Simulation summary

Q: What does r2SCAN give for the Ti_i defect in Si (spin state with total moment 3 μB for defect charge +1 and 2 μB for defect charge 0) (remark: this level is far from its measurements; such values missed their lab check)?
A: The structural relaxation energy of the q = +1 state from the atomic positions of the q = 0 state is 0.04 eV, the Huang–Rhys factor for lattice relaxation after the charge-state change 0 → +1, evaluated in charge state +1 is 1.2, the effective phonon energy at charge +1, +1/0 configuration coordinate is 29 meV, the structural relaxation energy of the q = 0 state from the atomic positions of the q = +1 state is 0.03 eV, the Huang–Rhys factor for lattice relaxation after the charge-state change +1 → 0, evaluated in charge state 0 is 1.1 and the effective phonon energy at charge 0, +1/0 configuration coordinate is 27 meV.

Task: estimate the r2SCAN result for the Rh_Si defect in β-Si3N4 (spin state with total moment 0 μB for defect charge +1 and 1 μB for defect charge 0) (remark: such values missed their lab check).
Answer: structural relaxation energy of the q = +1 state from the atomic positions of the q = 0 state 0.58 eV, Huang–Rhys factor for lattice relaxation after the charge-state change 0 → +1, evaluated in charge state +1 11, effective phonon energy at charge +1, +1/0 configuration coordinate 39 meV, structural relaxation energy of the q = 0 state from the atomic positions of the q = +1 state 0.64 eV, Huang–Rhys factor for lattice relaxation after the charge-state change +1 → 0, evaluated in charge state 0 12 and effective phonon energy at charge 0, +1/0 configuration coordinate 42 meV

Task: estimate the DD-r2SCAN result for Pt on Ga's site in InGaZnO4 [P2/m] (with its cations ordered, net spin 1 μB at charge 0 and 0 μB at charge -1) (remark: such values missed their lab check).
Answer: structural relaxation energy of the q = 0 state from the atomic positions of the q = -1 state 1.29 eV, Huang–Rhys factor for lattice relaxation after the charge-state change -1 → 0, evaluated in charge state 0 35, effective phonon energy at charge 0, 0/-1 configuration coordinate 33 meV, structural relaxation energy of the q = -1 state from the atomic positions of the q = 0 state 1.26 eV, Huang–Rhys factor for lattice relaxation after the charge-state change 0 → -1, evaluated in charge state -1 47 and effective phonon energy at charge -1, 0/-1 configuration coordinate 23 meV

Q: What does DD-r2SCAN give for Co on Zr's site in monoclinic ZrO2 [P21/c] (net spin 5 μB at charge +2 and 4 μB at charge +1) (remark: the same atoms are lower as another defect; the spin is unsure; from an extrapolated curve; such values missed their lab check)?
A: The structural relaxation energy of the q = +2 state from the atomic positions of the q = +1 state is 1.14 eV and the Huang–Rhys factor for lattice relaxation after the charge-state change +1 → +2, evaluated in charge state +2 is 28.

Task: estimate the r2SCAN result for the V_Ga defect in β-Ga2O3 [C2/m] (4-coordinate Ga site, mean Ga–O bond length 1.84 Å, spin-only moments 1 μB (charge -2) and 0 μB (charge -3), charge -2 in a higher-lying local minimum) (remark: one charge is never the lowest (negative U); such values missed their lab check).
Answer: structural relaxation energy of the q = -2 state from the atomic positions of the q = -3 state 0.47 eV, Huang–Rhys factor for lattice relaxation after the charge-state change -3 → -2, evaluated in charge state -2 11, effective phonon energy at charge -2, -2/-3 configuration coordinate 25 meV, structural relaxation energy of the q = -3 state from the atomic positions of the q = -2 state 0.92 eV, Huang–Rhys factor for lattice relaxation after the charge-state change -2 → -3, evaluated in charge state -3 21 and effective phonon energy at charge -3, -2/-3 configuration coordinate 36 meV

Task: estimate the HSE06 result for N on O's site in monoclinic HfO2 [P21/c] (on the O site with 3 Hf neighbours at a mean 2.08 Å, net spin 1 μB at charge +4 and 0 μB at charge +3, in a metastable form at charge +3) (remark: it has rearranged away from the named sites; one charge is never the lowest (negative U); such values missed their lab check).
Answer: structural relaxation energy of the q = +4 state from the atomic positions of the q = +3 state 1.78 eV, Huang–Rhys factor for lattice relaxation after the charge-state change +3 → +4, evaluated in charge state +4 54, effective phonon energy at charge +4, +4/+3 configuration coordinate 30 meV, structural relaxation energy of the q = +3 state from the atomic positions of the q = +4 state 1.79 eV, Huang–Rhys factor for lattice relaxation after the charge-state change +4 → +3, evaluated in charge state +3 39 and effective phonon energy at charge +3, +4/+3 configuration coordinate 42 meV

Q: What does r2SCAN give for the W_Sn defect in rutile SnO2 (spin state with total moment 0 μB for defect charge +2 and 1 μB for defect charge +1) (remark: such values missed their lab check)?
A: The structural relaxation energy of the q = +2 state from the atomic positions of the q = +1 state is 0.80 eV, the Huang–Rhys factor for lattice relaxation after the charge-state change +1 → +2, evaluated in charge state +2 is 18, the effective phonon energy at charge +2, +2/+1 configuration coordinate is 37 meV, the structural relaxation energy of the q = +1 state from the atomic positions of the q = +2 state is 0.77 eV, the Huang–Rhys factor for lattice relaxation after the charge-state change +2 → +1, evaluated in charge state +1 is 17 and the effective phonon energy at charge +1, +2/+1 configuration coordinate is 36 meV.

Q: What does HISS give for Be on Si's site in 4H-SiC [P63mc] (on the hexagonal site of Si, net spin 1 μB at charge -1 and 0 μB at charge -2) (remark: such values missed their lab check)?
A: The structural relaxation energy of the q = -1 state from the atomic positions of the q = -2 state is 0.73 eV, the Huang–Rhys factor for lattice relaxation after the charge-state change -2 → -1, evaluated in charge state -1 is 12, the effective phonon energy at charge -1, -1/-2 configuration coordinate is 56 meV, the structural relaxation energy of the q = -2 state from the atomic positions of the q = -1 state is 0.90 eV, the Huang–Rhys factor for lattice relaxation after the charge-state change -1 → -2, evaluated in charge state -2 is 12 and the effective phonon energy at charge -2, -1/-2 configuration coordinate is 74 meV.

Task: estimate the HSE06 result for interstitial Cr in Ge4Se3S [P-1] (an ordered alloy) (remark: a lower state may be missing; unreliable, as a larger cell changes the relaxation energy greatly; this method missed its lab check on levels).
Answer: Franck-Condon shift dFC for capture of an electron by a center of charge +2 0.19 eV

Task: estimate the DD-r2SCAN result for the V_Al defect in sapphire (Al2O3) (M_tot = 2 μ_B at q = -1, M_tot = 1 μ_B at q = -2, metastable state at q = -1) (remark: such values missed their lab check).
Answer: structural relaxation energy of the q = -1 state from the atomic positions of the q = -2 state 1.59 eV, Huang–Rhys factor for lattice relaxation after the charge-state change -2 → -1, evaluated in charge state -1 23, effective phonon energy at charge -1, -1/-2 configuration coordinate 62 meV, structural relaxation energy of the q = -2 state from the atomic positions of the q = -1 state 1.71 eV, Huang–Rhys factor for lattice relaxation after the charge-state change -1 → -2, evaluated in charge state -2 23 and effective phonon energy at charge -2, -1/-2 configuration coordinate 68 meV

Task: estimate the r2SCAN result for the Au_Si defect in alpha-quartz SiO2 [P3_221] (spin state with total moment 1 μB for defect charge 0 and 0 μB for defect charge -1) (remark: such values missed their lab check).
Answer: structural relaxation energy of the q = 0 state from the atomic positions of the q = -1 state 0.77 eV, Huang–Rhys factor for lattice relaxation after the charge-state change -1 → 0, evaluated in charge state 0 19, effective phonon energy at charge 0, 0/-1 configuration coordinate 27 meV, structural relaxation energy of the q = -1 state from the atomic positions of the q = 0 state 0.91 eV, Huang–Rhys factor for lattice relaxation after the charge-state change 0 → -1, evaluated in charge state -1 22 and effective phonon energy at charge -1, 0/-1 configuration coordinate 30 meV

Task: estimate the HISS result for the V_Si defect in Si2N2O [Cmc2_1] (M_tot = 1 μ_B at q = -1, M_tot = 0 μ_B at q = -2, metastable state at q = -1) (remark: one charge is never the lowest (negative U); such values missed their lab check).
Answer: structural relaxation energy of the q = -1 state from the atomic positions of the q = -2 state 1.19 eV, Huang–Rhys factor for lattice relaxation after the charge-state change -2 → -1, evaluated in charge state -1 17, effective phonon energy at charge -1, -1/-2 configuration coordinate 61 meV, structural relaxation energy of the q = -2 state from the atomic positions of the q = -1 state 1.23 eV, Huang–Rhys factor for lattice relaxation after the charge-state change -1 → -2, evaluated in charge state -2 17 and effective phonon energy at charge -2, -1/-2 configuration coordinate 65 meV

Task: estimate the DD-r2SCAN result for interstitial Ru in wurtzite GaN [P63mc] (net spin 1 μB at charge +1 and 0 μB at charge 0, in a metastable form at charge 0) (remark: one charge is never the lowest (negative U); such values missed their lab check).
Answer: structural relaxation energy of the q = +1 state from the atomic positions of the q = 0 state 1.29 eV, Huang–Rhys factor for lattice relaxation after the charge-state change 0 → +1, evaluated in charge state +1 60, effective phonon energy at charge +1, +1/0 configuration coordinate 20 meV, effective phonon energy at charge 0, +1/0 configuration coordinate 18 meV and emission bandwidth at 0 K for hole capture by a center of charge 0 0.37 eV

Q: What does HSE06 give for the Pd_Zn defect in ZnO (spin state with total moment 3 μB for defect charge +1 and 2 μB for defect charge 0) (remark: such values missed their lab check)?
A: The structural relaxation energy of the q = +1 state from the atomic positions of the q = 0 state is 0.76 eV, the Huang–Rhys factor for lattice relaxation after the charge-state change 0 → +1, evaluated in charge state +1 is 26, the effective phonon energy at charge +1, +1/0 configuration coordinate is 25 meV, the structural relaxation energy of the q = 0 state from the atomic positions of the q = +1 state is 0.82 eV, the Huang–Rhys factor for lattice relaxation after the charge-state change +1 → 0, evaluated in charge state 0 is 27 and the effective phonon energy at charge 0, +1/0 configuration coordinate is 25 meV.

Task: estimate the r2SCAN result for the V_O defect in bixbyite In2O3 (spin state with total moment 0 μB for defect charge +2 and 1 μB for defect charge +1) (remark: one charge would lose its carrier to a band; from an extrapolated curve; such values missed their lab check).
Answer: structural relaxation energy of the q = +1 state from the atomic positions of the q = +2 state 0.31 eV and Huang–Rhys factor for lattice relaxation after the charge-state change +2 → +1, evaluated in charge state +1 9.9

Task: estimate the r2SCAN result for the H_i defect in hafnon (HfSiO4) (spin state with total moment 1 μB for defect charge 0 and 0 μB for defect charge -1) (remark: one charge is never the lowest (negative U); such values missed their lab check).
Answer: structural relaxation energy of the q = 0 state from the atomic positions of the q = -1 state 1.79 eV and structural relaxation energy of the q = -1 state from the atomic positions of the q = 0 state 2.40 eV

Q: What does HISS give for the Zr_La defect in hexagonal La2O3 [P-3m1] (M_tot = 0 μ_B at q = +1, M_tot = 1 μ_B at q = 0, metastable state at q = +1) (remark: from an extrapolated curve; such values missed their lab check)?
A: The structural relaxation energy of the q = 0 state from the atomic positions of the q = +1 state is 1.08 eV and the Huang–Rhys factor for lattice relaxation after the charge-state change +1 → 0, evaluated in charge state 0 is 31.

Q: What does HISS give for the Re_Si defect in zinc-blende Si0.5Ge0.5 [F-43m] (alloy with ordered site occupancy, spin-only moment 1 μ_B at charge state 0, 0 μ_B at charge state -1) (remark: such values missed their lab check)?
A: The structural relaxation energy of the q = 0 state from the atomic positions of the q = -1 state is 0.05 eV, the Huang–Rhys factor for lattice relaxation after the charge-state change -1 → 0, evaluated in charge state 0 is 1.9, the effective phonon energy at charge 0, 0/-1 configuration coordinate is 27 meV, the structural relaxation energy of the q = -1 state from the atomic positions of the q = 0 state is 0.05 eV, the Huang–Rhys factor for lattice relaxation after the charge-state change 0 → -1, evaluated in charge state -1 is 1.9 and the effective phonon energy at charge -1, 0/-1 configuration coordinate is 28 meV.

Task: estimate the r2SCAN result for the V_Al defect in AlN (M_tot = 1 μ_B at q = -2, M_tot = 0 μ_B at q = -3, metastable state at q = -2) (remark: such values missed their lab check).
Answer: structural relaxation energy of the q = -2 state from the atomic positions of the q = -3 state 0.44 eV, Huang–Rhys factor for lattice relaxation after the charge-state change -3 → -2, evaluated in charge state -2 7.0, effective phonon energy at charge -2, -2/-3 configuration coordinate 46 meV, structural relaxation energy of the q = -3 state from the atomic positions of the q = -2 state 0.69 eV, Huang–Rhys factor for lattice relaxation after the charge-state change -2 → -3, evaluated in charge state -3 11 and effective phonon energy at charge -3, -2/-3 configuration coordinate 55 meV

Q: What does HSE06 give for the V_Zr defect in ordered Hf0.5Zr0.5O2 [Pc] (spin state with total moment 0 μB for defect charge 0 and 1 μB for defect charge -1) (remark: the same atoms are lower as another defect; a lower electronic state was found; from an extrapolated curve; such values missed their lab check)?
A: The structural relaxation energy of the q = -1 state from the atomic positions of the q = 0 state is 4.52 eV.